Calculated properties

1. HfTaCu2 (space group P-6m2): vdW-DF-cx (remark: doubtful: it includes the strain energy of another functional's geometry) enthalpy of formation 0.3 eV per atom